Calculated properties

Task: estimate the result of a collision-limit estimate on CCSD(T)//PBE0-D3(BJ) for the gas-phase reaction RhI3 → RhI2 + I (remark: not checked against measurements; a ground state's spin is unsure; a large T1 diagnostic; the program warned about an electronic state).
Answer: log10 of an upper bound on the high-pressure rate constant in s⁻¹ at 200 °C -4.2, log10 of an upper bound on the high-pressure rate constant in s⁻¹ at 300 °C -0.6 and log10 of an upper bound on the high-pressure rate constant in s⁻¹ at 400 °C 1.9

Task: estimate the r²SCAN ΔSCF result for a defect pair of a N vacancy defect and a C dopant on a B site (Vac(N)–C(B)) in h-BN (at the measured lattice, charge -2, atom: C with 2 B at 1.48 to 1.55 Å and 1 N at 1.85 Å, part of the defect) (remark: such values missed their lab check).
Answer: C 1s core-level shift with respect to C_N in the -1 charge state 1.89 eV, C 1s initial-state CLS vs. C_N (q = -1) 2.47 eV and final-state contribution to the C 1s core-level shift relative to C on the N site in charge state -1 -0.58 eV

Task: estimate the B2GP-PLYP-D3(BJ)//ωB97X-D3(BJ) result for gaseous Pt(CO)2(NMe3) (name: dicarbonyl(trimethylamine)platinum) (remark: not checked against measurements).
Answer: IE_v 8.18 eV, adiabatic ionisation potential (AIP) 7.30 eV, adiabatic EA with the anion optimized to a complex of weakly interacting fragments 0.38 eV and anion vertical detachment energy (anion consists of loosely bound fragments) 1.07 eV

Task: estimate the rev-vdW-DF2//r²SCAN+rVV10 result for hydroxylated α-phase Al2O3(0001) with 15.3 bridging OH per nm², after replacing 10.2 OH per nm² with Br (1.37 nm² slab cell) (remark: a rebuilt layer, which a real surface needn't reach).
Answer: vacuum-level shift ΔE_vac from the unmodified surface, with the slab-interior potential as reference 2.87 eV

Task: estimate the LAK on r²SCAN geometries result for an O atom (bonded to 4 Zn; 3.67 Å from the defect) at interstitial H (charge -1; as a hydroxyl; nearest metals Zn at 2.4 Å, Zn at 2.6 Å, Zn at 2.7 Å, Zn at 2.9 Å and Zn at 3.0 Å) in amorphous In-Zn oxide (In:Zn = 1:5) (remark: such values missed their lab check; a learned potential made the glass; it may ionize in a larger cell; metals trap two of the electrons, and in HSE06 such forms are almost never as stable as charge +1).
Answer: ¹⁷O NMR quadrupolar coupling parameter C_Q -3.20 MHz

Q: What does hybrid DFT (HSE06) give for Sn on Al's site in wurtzite AlN [P63mc] (charge 0, spin 1/2, about Cs symmetry, nucleus: Sn with 4 N at 2.10 to 2.16 Å, part of the defect and with the most spin) (remark: this charge is never the stable one; the isotropic part lacks core polarization)?
A: The A(¹¹⁹Sn) principal value (smallest in magnitude) is -10627 MHz, the principal ¹¹⁹Sn hyperfine coupling constant of intermediate magnitude is -10630 MHz and the principal ¹¹⁹Sn hyperfine coupling constant of largest magnitude is -10965 MHz.

Q: What does RPBE on rescaled r²SCAN geometries give for a freestanding 0.62 nm (110) film of OsSi [Pm-3m] (number of atomic layers N = 3) (remark: not checked against measurements)?
A: The excess energy with respect to bulk at 0 K is 0.430 eV per atom and the energy relative to bulk, normalised to the nominal surface area (T = 0 K) is 1.66 J/m^2.

Q: What does r²SCAN+rVV10 give for a single H adatom on Ag(100)?
A: The nearest-neighbor Ag distance at the lowest-energy site is 2.08 Å, the adsorption height at the most stable site, measured from the clean surface's topmost atom is 0.53 Å, the q_Bader at the most stable adsorption site is -0.24 e and the absolute Hirshfeld spin moment of the adatom at its most stable site is 0.00 μ_B.

Task: estimate the RPBE on r²SCAN geometries result for Zn on Pd's site in amorphous Pd80Si20 (mean over sites) (remark: not checked against measurements; a learned potential made the glass; only 2 sites gave a value; sites were chosen for an easy hop of the host's atom).
Answer: vacancy binding energy, Eb, with a neighbouring Pd vacancy (positive if attractive) 0.00 eV

Task: estimate the PBEsol on rescaled r²SCAN geometries result for a freestanding 2.97 nm (110) film of AlOs [Pm-3m] (14-layer slab at 300 K, current in the [1-10] direction) (remark: not checked against measurements).
Answer: ballistic Landauer conductance per width 36.8 G₀/nm, ballistic conductance per unit cross-sectional area 0.961 ×10¹⁵ S/m², ballistic conductance per unit area relative to bulk 0.701 and conductivity ratio σ/σ_bulk assuming equal, constant relaxation times 0.535

Q: What does r²SCAN+rVV10 give for the band of the symmetric C-H stretch of CH3 bonded to N (6 modes per cell) at the reacting site after the step Al-O-H* + Hf(NMe2)4 → Al-O-Hf(NMe2)3* + HNMe2 (earlier: AlMe3 monomer binds at O-H and loses Me as CH4, then H2O replaces the grafted group's Me with OH, releasing CH4 (twice)) on SiO2(101) (α-cristobalite, 4.9 single silanols/nm²) (1.6 nm² per periodic cell) (remark: the product may have lower forms)?
A: The average interatomic distance in the bonds that stretch is 1.100 Å and the Cartesian interatomic force constant along the bond is 27.7 eV/Å².

Task: estimate the PBEsol on HSE06 geometries result for a defect pair of H in an interstitial position and a La dopant on a Zr site (H(i)–La(Zr)) in baddeleyite (O2Zr) (charge +1, spin 1/2, about C1 symmetry, nucleus: Zr with 7 O at 2.01 to 2.37 Å, 2.13 Å from the atom with the most spin) (remark: a lower, rearranged state exists; the isotropic part is numerically unsure by about 3 MHz; the isotropic part lacks core polarization).
Answer: isotropic hyperfine parameter a for zirconium-91 9.37 MHz

Q: What does hybrid DFT (HSE06) give for a Ru dopant on an Al site (Ru(Al)) in ordered In0.5Al0.5P [P-4m2] (remark: less sure for a partly filled d or f shell; a charge may not be stable)?
A: The (2-/-) charge transition level above the VBM is 2.11 eV and the (2-/-) charge transition level below the CBM is 0.15 eV.

Task: estimate the DFT-PBEsol result for perovskite (SrTiO3)_8 containing 6 substitutional Pb at Sr positions (single quasirandom supercell, lattice fixed at its zero-stress parameters, P4mm phase, a ≤ b ≤ c in pseudocubic notation, single-domain state at 0 K) (remark: the same calculation in r2SCAN+rVV10 missed its lab check; the cell is polar, so this may be a frozen ferroelectric's response; omits the quantum motion that keeps real SrTiO3 non-polar).
Answer: effective dielectric constant along the b axis over a ±1 MV/cm field range 145, induced polarisation along the b axis at 1 MV/cm 12.76 μC cm⁻² and volumetric capacitive energy density at 1 MV cm⁻¹ along b 6.19 J/cm³

Q: What does LAK on r²SCAN geometries give for a Zn atom (bonded to 5 O at 1.89 to 2.40 Å) in amorphous In-Zn oxide (In:Zn = 1:2) (defect-free, quenched sample 4) (remark: such values missed their lab check; a learned potential made the glass)?
A: The ⁶⁷Zn NMR quadrupolar coupling parameter C_Q is -29.0 MHz.

Task: estimate the DD-r²SCAN result for a defect pair of a Mg dopant on a Si site and a C-on-Si antisite (Mg(Si)–C(Si)) in 4H-CSi (first defect on the hexagonal (h) and second on the cubic (k) Si site, net magnetic moment 3 μB when the charge is +1 and 2 μB when it is 0) (remark: the spin is unsure; the carrier changes its orbital on the way; such barriers missed their lab check, and real ones can be far lower).
Answer: Eb,p (classical, CC diagram, q = 0 before capture) 0.02 eV and activation barrier for capture of a hole at charge 0, Marcus model 0.01 eV

Q: What does r²SCAN on an unrelaxed geometry taken from a crystal give for gaseous Co(C7H9N)2(hfac)2 (C7H9N has SMILES CCc1ccncc1) (derived from the crystal (space group P21/c, 2 formula units per primitive cell), ordered approximation to a disordered crystal)?
A: The energy of S = 1/2 above S = 3/2 is 43 kJ mol⁻¹ and the energy of S = 5/2 above S = 3/2 is 219 kJ mol⁻¹.

Task: estimate the HSE06 ΔSCF on r²SCAN+rVV10 geometries result for a C atom (bonded to H and 2 O) of intact adsorbed HCOOH on chlorinated monoclinic HfO2(-111), with 2.3 terminal Cl and 6.9 bridging Cl per nm² (adsorbed at an areal density of 0.76/nm²) (remark: its lab check passed, but had no case like this; less sure, as electrons probably drifted into a level that the hole pulls down).
Answer: C 1s binding energy (referenced to the vacuum level of the adsorbate-free surface, calibrated to one measured line) 295.70 eV

Q: What does DFT (r2SCAN) give for a Ga atom (bonded to 4 O and 1 H; to 5 O without the defect; 1.90 Å from the defect) at an O vacancy holding two H (charge 0; as two H on metals; the missing O was bonded to 3 Ga; nearest metals Ga at 2.0 Å, Ga at 2.1 Å, Ga at 2.5 Å, Ga at 3.4 Å and In at 3.5 Å) in amorphous In-Ga-O with In:Ga = 1:5 (remark: such values missed their lab check; a learned potential made the glass)?
A: The ⁷¹Ga QCC (C_Q) is -26.0 MHz and the quadrupolar asymmetry parameter ηQ is 0.82.

Task: estimate the harmonic transition-state theory on optB88-vdW//rev-vdW-DF2 result for Ir(acac)3* ⟶ Ir(CH3C(O)CC(CH3)O)(acac)2* + H* over Ir(211) at a precoverage of 5.5 CH3 nm⁻² (1.82 nm² cell, acac: acetylacetonate) (remark: the same calculation in rev-vdW-DF2 missed its lab check on clean surfaces' barriers; may be too fast, as any rise to the separated fragments isn't counted).
Answer: log10 of the forward rate coefficient in s⁻¹ at 200 °C 4.3, log10 of the forward rate coefficient in s⁻¹ at 300 °C 5.9 and log10 of the forward rate coefficient in s⁻¹ at 400 °C 7.0

Q: What does LAK on r²SCAN geometries give for an O atom (bonded to 1 In and 2 Ga; 2.73 Å from the defect) at interstitial H (charge +1; as a hydroxyl; nearest metals Ga at 2.5 Å, In at 2.6 Å, Ga at 2.7 Å, In at 2.9 Å and Ga at 2.9 Å) in amorphous oxide with a metal composition of In:Ga:Zn = 2:3:1 (remark: such values missed their lab check; a learned potential made the glass)?
A: The ¹⁷O NMR quadrupolar coupling parameter C_Q is 5.17 MHz.

Task: estimate the B3LYP-D4/C-PCM with no outer waters result for the aqueous species Cd(C6H4O2)2(H2O)2²⁻ (distorted trigonal bipyramidal, singlet, ligand bound by 3 phenolic O; ligand, in any protonation state: catecholate).
Answer: d(O–H) of the most positively charged hydrogen 0.969 Å, zero point energy EZP 573.7 kJ mol⁻¹ and Cd coordination number 5

Q: What does r²SCAN+rVV10 give for a single Co adatom on the Mo(110) surface whose outermost layer is one-quarter Au (remark: functionals disagree on its spin; the added element's arrangement is assumed)?
A: The nearest-neighbor Mo distance at the lowest-energy site is 2.40 Å, the adsorption height at the most stable site, measured from the clean surface's topmost atom is 1.36 Å, the q_Bader at the most stable adsorption site is -0.14 e and the absolute Hirshfeld spin moment of the adatom at its most stable site is 1.93 μ_B.

Task: estimate the r²SCAN on HSE06 geometries result for a defect pair of substitutional Pt and substitutional In (Pt(Si)–In(Si)) in c-Si (charge 0, spin 1/2, about Cs symmetry, nucleus: Pt with 3 Si at 2.32 to 2.34 Å and 1 In at 2.63 Å, part of the defect, 2.34 Å from the atom with the most spin).
Answer: net unpaired spin inside the atomic Voronoi polyhedron 0.177 electrons

Q: What does DFT (r2SCAN) give for an In atom (with a share of the trapped electrons; neighbours O at 2.13, 2.16 and 2.18 Å; nearest metal Zn at 2.53 Å; 2.2 Å from the defect) at an O vacancy holding one H (charge -1; as H on metal; the missing O was bonded to 2 In and 2 Zn; nearest metals Zn at 2.1 Å, In at 2.2 Å, In at 2.3 Å, Zn at 2.8 Å and Zn at 3.0 Å) in amorphous In-Zn-O with In:Zn = 1:3 (remark: a learned potential made the glass; it may ionize in a larger cell; metals trap two of the electrons, and in HSE06 such forms are almost never as stable as charge +1)?
A: The s-electron gain inside the atomic sphere vs. the same atom with no defect is 0.21.

Task: estimate the r²SCAN molecular dynamics result for one impact of a neutral 25 eV H atom on (100) face of MgO with no adsorbed species (incident along the normal, aimed at a point 0.1 Å from the highest Mg atom, on a line that passes 0.10 Å from Mg at the top and 0.09 Å from O 2.1 Å below the top, slab at 0 K, depths below the host's highest atom, negative above it) (remark: the pseudopotentials make the closest collision's repulsion too high; one trajectory, not a mean).
Answer: kinetic energy carried by the projectile 5.6 fs into the trajectory 17.49 eV, kinetic energy carried by the projectile 6.6 fs into the trajectory 21.57 eV, kinetic energy carried by the projectile 7.6 fs into the trajectory 21.75 eV, kinetic energy carried by the projectile 8.5 fs into the trajectory 21.69 eV and kinetic energy carried by the projectile 9.5 fs into the trajectory 21.65 eV

Q: What does r²SCAN+rVV10 on rescaled r²SCAN geometries give for one iodine atom captured by a single vacancy in Al [Fm-3m] (vacancies in thermal equilibrium, I2 partial pressure of 1 bar, neglecting compound formation) (remark: not checked against measurements)?
A: The log10 of the equilibrium concentration of dissolved I in atoms per host atom at 100 °C is -45.6, the log10 of the equilibrium concentration of dissolved I in atoms per host atom at 400 °C is -27.3 and the log10 of the equilibrium concentration of dissolved I in atoms per host atom at 800 °C is -18.7.

Task: estimate the B3LYP-D4/C-PCM result for the intermediate in the aqueous oxidation of the Si-H bond of Si(OSiH3)(SiH3)2-H (a cluster model of silicon's native oxide) by H2O2 with HCl (3 further explicit waters, etchant at 1 mol/L, its parts already together, multistep oxidation; at this point: adduct).
Answer: silicon–hydrogen separation along the bond to the leaving group 1.499 Å

Q: What does RPBE ΔSCF on r²SCAN+rVV10 geometries give for an N atom (bonded to 2 H and C, and to Co of the surface) of intact adsorbed BuNH2 on bare (0001)-oriented cobalt surface (adsorbed at an areal density of 1.19/nm²) (remark: its lab check passed, but had no case like this)?
A: The N 1s binding energy (referenced to the Fermi level, calibrated to one measured line) is 399.70 eV.

Q: What does HSE06 + transition-state theory with r²SCAN prefactors give for H_i defect in amorphous In-Al-Zn oxide, cation ratio In:Al:Zn = 3:1:2 (remark: a learned potential made the glass; the activation energy is too high, to judge by measurements on In-Ga-Zn oxides)?
A: The sample-to-sample standard deviation of the diffusion activation energy, charge +1, 100–400 °C is 0.16 eV.

Q: What does hybrid DFT (HSE06) give for a defect pair of substitutional C and substitutional Al (C(Ge)–Al(Ge)) in alpha-Ge (at the measured lattice, charge -1, C3v symmetry, local vibrational mode: the highest of 4, mainly a stretch of Al-C)?
A: The ω_harm (64-site cell, 1 k-point) is 598 cm-1.

Task: estimate the PBEsol on r²SCAN geometries result for Ga interstitial migration in N2TaTi [I4_1/amd] (chemically ordered alloy) (remark: not checked against measurements).
Answer: migration energy along [010] 1.34 eV, migration energy for three-dimensional diffusion 1.56 eV, highest saddle-point energy along the Ga diffusion path relative to bulk Ga 10.91 eV, E_int − E_min, with E_int for the true interstitial and E_min for the lowest-energy form, on a host site 1.09 eV and migration barrier for purely interstitial diffusion, without occupying a host lattice site 0.25 eV